When the reaction MoOCl3* + H2 → MoHCl3(OH)* on methylated amorphous SiO2 (a model of SiOCH), with 2.8 Si-CH3 and 1.4 OH per nm², carrying the product of O-H* + MoOCl4 → O-MoOCl3* + HCl (1.45 nm² cell, gas at 10 Pa) is calculated with transition-state theory on rev-vdW-DF2//r²SCAN+rVV10 (remark: not checked against measurements; one patch of a glass that a learned potential made; the product can fall back, so it assumes a further step that takes 1 s; the reference surface relaxed to a lower form; the slab may have a lower form; with estimated vibrations), the log₁₀ of the net reaction rate per surface site (s⁻¹) at 150 °C, side reactions ignored is -21.5, the log₁₀ of the net reaction rate per surface site (s⁻¹) at 250 °C, side reactions ignored is -19.5, the log₁₀ of the net reaction rate per surface site (s⁻¹) at 350 °C, side reactions ignored is -18.3 and the log₁₀ of the net reaction rate per surface site (s⁻¹) at 450 °C, side reactions ignored is -17.4.
We ran transition-state theory on r²SCAN+rVV10 on the reaction Mo(PhEt)2 → C16H19Mo* + H* (by C-H scission; Mo(PhEt)2 = bis(ethylbenzene)molybdenum) at a full inhibitor layer of ethanol (bound by EtOH → C2H5O* + ½ H2; 6.7 per nm²), less one molecule per cell, on pristine W(110) (surface cell area 1.48 nm², p = 10 Pa) (remark: not checked against measurements; an unconfirmed saddle; assumes that the H is carried off; the inhibitors move aside, over an unknown barrier; the reference layer relaxed to a lower form; with estimated vibrations) and found that its log₁₀ of the net reaction rate per surface site (s⁻¹) at 150 °C, side reactions ignored is -10.1, its log₁₀ of the net reaction rate per surface site (s⁻¹) at 250 °C, side reactions ignored is -8.7 and its log₁₀ of the net reaction rate per surface site (s⁻¹) at 350 °C, side reactions ignored is -7.8.
We ran transition-state theory on rev-vdW-DF2//r²SCAN+rVV10 on the reaction Si-H* + Ru(PhEt)(Et-chd) → Si-Ru(Et-chd)(PhEt·H)* (Ru(PhEt)(Et-chd) = (1-ethyl-1,4-cyclohexadiene)(ethylbenzene)ruthenium) on Si(100)-2×1:H, with a single H on every dimer atom (surface cell area 1.18 nm², p = 10 Pa) (remark: this method missed its lab check on sticking probabilities; a higher saddle may lie on the way; a lower path may exist; crowded by its periodic images; the path runs on past a lower product; the product can fall back, so it assumes a further step that takes 1 s; with estimated vibrations) and found that its log₁₀ of the net reaction rate per surface site (s⁻¹) at 150 °C, side reactions ignored is -19.9, its log₁₀ of the net reaction rate per surface site (s⁻¹) at 250 °C, side reactions ignored is -19.4, its log₁₀ of the net reaction rate per surface site (s⁻¹) at 350 °C, side reactions ignored is -19.0 and its log₁₀ of the net reaction rate per surface site (s⁻¹) at 450 °C, side reactions ignored is -18.7.
We ran transition-state theory on optB88-vdW//r²SCAN+rVV10 on the reaction GaCl3 → GaCl2* + Cl* on clean (100) surface of TiN (surface cell area 1.16 nm², p = 10 Pa) (remark: r2SCAN+rVV10 missed its lab check on sticking probabilities; a higher saddle may lie on the way; other bonds change too; the adsorbed molecule has a nearly broken bond; the product can fall back, so it assumes a further step that takes 1 s; the saddle may be that of another motion) and found that its log₁₀ of the net reaction rate per surface site (s⁻¹) at 150 °C, side reactions ignored is -0.5, its log₁₀ of the net reaction rate per surface site (s⁻¹) at 250 °C, side reactions ignored is -0.5, its log₁₀ of the net reaction rate per surface site (s⁻¹) at 350 °C, side reactions ignored is -0.5 and its log₁₀ of the net reaction rate per surface site (s⁻¹) at 450 °C, side reactions ignored is -0.4.
When the reaction AcOH → OAc* + H* (by O-H scission; AcOH = acetic acid) on wurtzite CoO(0001) with 5.7 bridging OH per nm² (a model of cobalt's native oxide) (1.40 nm² cell, gas at 10 Pa) is calculated with transition-state theory on rev-vdW-DF2//r²SCAN+rVV10 (remark: this method missed its lab check on sticking probabilities; no saddle was found; the product can fall back, so it assumes a further step that takes 1 s; this method nearly closes the oxide's gap), the log₁₀ of the net reaction rate per surface site (s⁻¹) at 150 °C, side reactions ignored is 4.4, the log₁₀ of the net reaction rate per surface site (s⁻¹) at 250 °C, side reactions ignored is 1.5, the log₁₀ of the net reaction rate per surface site (s⁻¹) at 350 °C, side reactions ignored is -0.9 and the log₁₀ of the net reaction rate per surface site (s⁻¹) at 450 °C, side reactions ignored is -2.5.
We ran transition-state theory on rev-vdW-DF2//r²SCAN+rVV10 on the reaction [C5H7O2]* + Mo(C6H6)2 → [C5H7O2]Mo(C6H6)* + C6H6 at a full inhibitor layer of acetylacetone (enol) (bound by Hacac → C5H7O2* + ½ H2; 3.3 per nm²), less one molecule per cell, on pristine Mo(110) (surface cell area 1.54 nm², p = 10 Pa) (remark: not checked against measurements; a structure isn't fully relaxed; from a constrained structure, not a true saddle; other bonds change too; the constraint may raise the top; with estimated vibrations) and found that its log₁₀ of the net reaction rate per surface site (s⁻¹) at 150 °C, side reactions ignored is -22.6, its log₁₀ of the net reaction rate per surface site (s⁻¹) at 250 °C, side reactions ignored is -18.5 and its log₁₀ of the net reaction rate per surface site (s⁻¹) at 350 °C, side reactions ignored is -15.6.
We ran transition-state theory on rev-vdW-DF2//r²SCAN+rVV10 on the reaction Ru(tmm)(CO)3 → Ru(tmm)(CO)2* + CO* (Ru(tmm)(CO)3 = tricarbonyl(trimethylenemethane)ruthenium) at a full inhibitor layer of trimethoxy(propyl)silane (bound by Si(nPr)(OMe)3 → SiC5H13O2* + CH3O*; 1.3 per nm²) on clean (001) surface of C54-type TiSi2 (surface cell area 1.57 nm², p = 10 Pa) (remark: not checked against measurements; from a constrained structure, not a true saddle; the inhibitors move aside, over an unknown barrier; the product can fall back, so it assumes a further step that takes 1 s; the slab has a lower form; the top may be a constrained point on the way into the layer; with estimated vibrations) and found that its log₁₀ of the net reaction rate per surface site (s⁻¹) at 150 °C, side reactions ignored is -1.9, its log₁₀ of the net reaction rate per surface site (s⁻¹) at 250 °C, side reactions ignored is -4.5 and its log₁₀ of the net reaction rate per surface site (s⁻¹) at 350 °C, side reactions ignored is -6.2.
We ran transition-state theory on optB88-vdW//r²SCAN+rVV10 on the reaction HfCpCl3 → C5H4Cl3Hf* + H* (by C-H scission; HfCpCl3 = trichloro(cyclopentadienyl)hafnium) at a full inhibitor layer of butanethiol (bound by BuSH → C4H9S* + ½ H2; 5.7 per nm²), less one molecule per cell, on bare Ru(0001) (1.57 nm² cell, gas at 10 Pa) (remark: not checked against measurements; an unconfirmed saddle; assumes that the H is carried off; with estimated vibrations) and found that its log₁₀ of the net reaction rate per surface site (s⁻¹) at 150 °C, side reactions ignored is -8.8, its log₁₀ of the net reaction rate per surface site (s⁻¹) at 250 °C, side reactions ignored is -7.5 and its log₁₀ of the net reaction rate per surface site (s⁻¹) at 350 °C, side reactions ignored is -6.6.
When the reaction Hf(NMe2)4 → HfC8H24N4(H2)* (in which the surface's O-H bond parts, with what it took from the surface in brackets; Hf(NMe2)4 = tetrakis(dimethylamido)hafnium) at a full inhibitor layer of bis(dimethylamino)dimethylsilane (bound by SiMe2(NMe2)2 + H* → SiC4H12N* + C2H7N; 3.1 per nm²), less one molecule per cell, on amorphous Ta2O5 with 4.7 OH per nm² (1.27 nm² cell, gas at 10 Pa) is calculated with transition-state theory on r²SCAN+rVV10 (remark: not checked against measurements; a lower path may exist; from a constrained structure, not a true saddle; one patch of a glass that a learned potential made; the slab has a lower form; with estimated vibrations), the log₁₀ of the net reaction rate per surface site (s⁻¹) at 150 °C, side reactions ignored is -7.2, the log₁₀ of the net reaction rate per surface site (s⁻¹) at 250 °C, side reactions ignored is -7.1 and the log₁₀ of the net reaction rate per surface site (s⁻¹) at 350 °C, side reactions ignored is -7.1.
When the reaction WF6 → WF5* + F* at a full inhibitor layer of aniline (bound by aniline + OH* → C6H6N* + H2O; 4.5 per nm²) on a-Al2O3 (7.2 OH/nm²) (surface cell area 1.11 nm², p = 10 Pa) is calculated with transition-state theory on r²SCAN+rVV10 (remark: not checked against measurements; a higher saddle may lie on the way; one patch of a glass that a learned potential made; the product can fall back, so it assumes a further step that takes 1 s; the slab has a lower form; with estimated vibrations), the log₁₀ of the net reaction rate per surface site (s⁻¹) at 250 °C, side reactions ignored is -31.8, the log₁₀ of the net reaction rate per surface site (s⁻¹) at 400 °C, side reactions ignored is -27.6 and the log₁₀ of the net reaction rate per surface site (s⁻¹) at 550 °C, side reactions ignored is -25.0.
We ran transition-state theory on r²SCAN+rVV10 on the reaction Mo(MeCp)(CO)2(NO) → C8H6MoNO3* + H* (by C-H scission; Mo(MeCp)(CO)2(NO) = dicarbonyl(methylcyclopentadienyl)(nitrosyl)molybdenum) on Cu2O(100) with 5.6 bridging OH per nm² (a model of copper's native oxide) (1.43 nm² cell, gas at 10 Pa) (remark: this method missed its lab check on sticking probabilities; a by-product's leaving isn't counted; a lower path may exist; the product can fall back, so it assumes a further step that takes 1 s; with estimated vibrations) and found that its log₁₀ of the net reaction rate per surface site (s⁻¹) at 150 °C, side reactions ignored is -10.4, its log₁₀ of the net reaction rate per surface site (s⁻¹) at 250 °C, side reactions ignored is -11.1, its log₁₀ of the net reaction rate per surface site (s⁻¹) at 350 °C, side reactions ignored is -11.7 and its log₁₀ of the net reaction rate per surface site (s⁻¹) at 450 °C, side reactions ignored is -12.1.
We ran transition-state theory on r²SCAN+rVV10 on the reaction N-H* + RuCpEt(CO)2 → N-RuEt(CO)2* + CpH (RuCpEt(CO)2 = dicarbonyl(cyclopentadienyl)(ethyl)ruthenium) at a full inhibitor layer of acetylacetone (enol) (bound by Hacac + NH2* → C5H7O2* + NH3; 3.4 per nm²) on amorphous Si3N4 with 4.3 NH2 and 4.3 NH per 100 Å² of surface (surface cell area 1.16 nm², p = 10 Pa) (remark: not checked against measurements; from a constrained structure, not a true saddle; its edge-sharing tetrahedra may be unusually reactive; one patch of a glass that a learned potential made; the final products' energy is unknown; the slab has a lower form; with estimated vibrations) and found that its log₁₀ of the net reaction rate per surface site (s⁻¹) at 150 °C, side reactions ignored is -60.1, its log₁₀ of the net reaction rate per surface site (s⁻¹) at 250 °C, side reactions ignored is -49.0 and its log₁₀ of the net reaction rate per surface site (s⁻¹) at 350 °C, side reactions ignored is -41.4.
We ran transition-state theory on rev-vdW-DF2//r²SCAN+rVV10 on the reaction BuCHCH2 → C6H11* + H* (by C-H scission; BuCHCH2 = 1-hexene) on pristine Cu(111) (surface cell area 0.88 nm², p = 10 Pa) (remark: this method missed its lab check on sticking probabilities; assumes that the H is carried off) and found that its log₁₀ of the net reaction rate per surface site (s⁻¹) at 150 °C, side reactions ignored is -3.0, its log₁₀ of the net reaction rate per surface site (s⁻¹) at 250 °C, side reactions ignored is -2.5, its log₁₀ of the net reaction rate per surface site (s⁻¹) at 350 °C, side reactions ignored is -2.2 and its log₁₀ of the net reaction rate per surface site (s⁻¹) at 450 °C, side reactions ignored is -1.9.
When the reaction C2H2N3* + H* → triazole at a full inhibitor layer of 1,2,4-triazole (bound by triazole + OH* → C2H2N3* + H2O; 4.2 per nm²) on a-HfO2 (6.7 OH/nm²) (simulation cell cross-section 1.19 nm²) is calculated with transition-state theory on rev-vdW-DF2//r²SCAN+rVV10 (remark: r2SCAN+rVV10 missed its lab check on layers' densities and losses; one patch of a glass that a learned potential made; other bonds change too; the loss may only thin the layer), the log₁₀ of the net reaction rate per surface site (s⁻¹) at 150 °C, side reactions ignored is 0.6, the log₁₀ of the net reaction rate per surface site (s⁻¹) at 250 °C, side reactions ignored is 3.9, the log₁₀ of the net reaction rate per surface site (s⁻¹) at 350 °C, side reactions ignored is 5.8 and the log₁₀ of the net reaction rate per surface site (s⁻¹) at 450 °C, side reactions ignored is 7.0.
We ran transition-state theory on rev-vdW-DF2//r²SCAN+rVV10 on the reaction SiCl4 → SiCl3* + Cl* on adsorbate-free Ge(100) with p(2×2) dimer buckling (surface cell area 1.28 nm², p = 10 Pa) (remark: this method missed its lab check on sticking probabilities; a lower path may exist; the product can fall back, so it assumes a further step that takes 1 s; with estimated vibrations) and found that its log₁₀ of the net reaction rate per surface site (s⁻¹) at 150 °C, side reactions ignored is -0.7, its log₁₀ of the net reaction rate per surface site (s⁻¹) at 250 °C, side reactions ignored is -0.3, its log₁₀ of the net reaction rate per surface site (s⁻¹) at 350 °C, side reactions ignored is -0.8 and its log₁₀ of the net reaction rate per surface site (s⁻¹) at 450 °C, side reactions ignored is -2.1.
When the reaction Hf(OiPr)4 → Hf(OiPr)3* + OiPr* (Hf(OiPr)4 = tetraisopropoxohafnium) on a-TiO2 (4.1 OH/nm²) (surface cell area 1.46 nm², p = 10 Pa) is calculated with transition-state theory on r²SCAN+rVV10 (remark: this method missed its lab check on sticking probabilities; a lower path may exist; one patch of a glass that a learned potential made; the product can fall back, so it assumes a further step that takes 1 s), the log₁₀ of the net reaction rate per surface site (s⁻¹) at 150 °C, side reactions ignored is -6.4, the log₁₀ of the net reaction rate per surface site (s⁻¹) at 250 °C, side reactions ignored is -4.9, the log₁₀ of the net reaction rate per surface site (s⁻¹) at 350 °C, side reactions ignored is -3.8 and the log₁₀ of the net reaction rate per surface site (s⁻¹) at 450 °C, side reactions ignored is -3.1.
When the reaction O-H* + MoO2Cl2 → O-MoO2Cl* + HCl at a full inhibitor layer of (dimethylamino)trimethylsilane (bound by SiMe3(NMe2) + H* → SiC3H9* + C2H7N; 2.7 per nm²), less one molecule per cell, on amorphous WO3 surface bearing 4.1 OH groups per square nanometer, a model of the native oxide on W metal (surface cell area 1.46 nm², p = 10 Pa) is calculated with transition-state theory on optB88-vdW//r²SCAN+rVV10 (remark: not checked against measurements; one patch of a glass that a learned potential made; with estimated vibrations), the log₁₀ of the net reaction rate per surface site (s⁻¹) at 250 °C, side reactions ignored is -6.4, the log₁₀ of the net reaction rate per surface site (s⁻¹) at 400 °C, side reactions ignored is -5.2 and the log₁₀ of the net reaction rate per surface site (s⁻¹) at 550 °C, side reactions ignored is -4.4.
When the reaction O-H* + Mo(NtBu)2(NMe2)2 → O-Mo(NtBu)(NHtBu)(NMe2)2* (Mo(NtBu)2(NMe2)2 = bis(tert-butylimido)bis(dimethylamido)molybdenum) on hydroxylated (-111) surface of monoclinic ZrO2, with 4.5 bridging OH groups per nm² (surface cell area 1.33 nm², p = 10 Pa) is calculated with transition-state theory on HSE06-D3(BJ)//r²SCAN+rVV10 (remark: r2SCAN+rVV10 missed its lab check on sticking probabilities; includes a rearrangement of the surface; the product can fall back, so it assumes a further step that takes 1 s; the product is barely a minimum), the log₁₀ of the net reaction rate per surface site (s⁻¹) at 150 °C, side reactions ignored is -5.0, the log₁₀ of the net reaction rate per surface site (s⁻¹) at 250 °C, side reactions ignored is -4.2, the log₁₀ of the net reaction rate per surface site (s⁻¹) at 350 °C, side reactions ignored is -5.5 and the log₁₀ of the net reaction rate per surface site (s⁻¹) at 450 °C, side reactions ignored is -7.6.